* Si–Sc–La–O–N glass (22.2 at.% Si, 9.3 at.% Sc, 7.4 at.% La, 44.6 at.% O and 16.5 at.% N): a learned potential density 3.768 g/cm³, number density 75.332 atoms/nm³, mean coordination of the cations 5.038
* amorphous As34Ag21Se23S22: r²SCAN+rVV10 (remark: a learned potential made the glass) density 5.16 g/cm³
* GeAsTeSe glass (atomic ratio Ge:As:Te:Se = 21:26:43:10): r²SCAN+rVV10 (remark: a learned potential made the glass) density 5.17 g/cm³
* Ta–Al–O glass (19.6 at.% Ta, 12.5 at.% Al and 67.8 at.% O): r²SCAN+rVV10 (remark: a learned potential made the glass) density 6.267 g/cm³, Young's modulus 96.993 GPa, mean coordination of the cations 5.177, mean bond length 1.907 Å, formation energy -3.081 eV/atom
* GeSbTeS glass (atomic ratio Ge:Sb:Te:S = 33:17:22:28): r²SCAN+rVV10 (remark: a learned potential made the glass) density 4.756 g/cm³, Young's modulus 27.321 GPa, mean coordination 2.863, mean bond length 2.563 Å, formation energy -0.064 eV/atom
* glassy FeSiB (atomic ratio Fe:Si:B = 74:10:16): DFT (r2SCAN) (remark: a learned potential made the glass) density 7.05 g/cm³
* Sn–Zn–O glass (20 at.% Sn, 20 at.% Zn and 60 at.% O): r²SCAN+rVV10 (remark: a learned potential made the glass) density 6.258 g/cm³, Young's modulus 121.635 GPa, mean coordination of the cations 5.192, mean bond length 2.044 Å, formation energy -1.695 eV/atom
* glassy Fe8CoB: DFT (r2SCAN) (remark: a learned potential made the glass) density 7.61 g/cm³
* Si–Y–Al–O–N glass (19.1 at.% Si, 16.6 at.% Y, 4.9 at.% Al, 37.4 at.% O and 22 at.% N): a learned potential density 3.927 g/cm³, number density 77.442 atoms/nm³, mean coordination of the cations 5.070
* amorphous Si65Al21B14 oxynitride with 53% N: r²SCAN+rVV10 (remark: a learned potential made the glass) density 2.747 g/cm³, Young's modulus 162.661 GPa, mean coordination of the cations 3.927, mean bond length 1.705 Å, formation energy -1.880 eV/atom
* glassy CoFeBP (atomic ratio Co:Fe:B:P = 59:6:26:9): DFT (r2SCAN) (remark: a learned potential made the glass) density 7.681 g/cm³, mean coordination 11.645, mean bond length 2.354 Å, formation energy -0.087 eV/atom
* glassy FePC (atomic ratio Fe:P:C = 83:10:7): DFT (r2SCAN) (remark: a learned potential made the glass) density 7.259 g/cm³, mean coordination 12.07, mean bond length 2.539 Å, formation energy 0.049 eV/atom